Calculations on CdSe (cadmium(II) selenide) (space group Fm-3m, #225) (+2.4% strain applied along the [111] axis) with PET-OMat-S (machine-learned potential) yield a lowest zone-centre optic mode frequency (negative when imaginary) of 73.95 cm⁻¹.
Calculations on 6H-carborundum (+3% strain applied along the [0001] axis) with hybrid DFT (HSE06) yield a theoretical band-gap energy of 2.78 eV. In the lab, unstrained SiC (6H, P63mc) shows a band gap of 3.0 eV (298 K).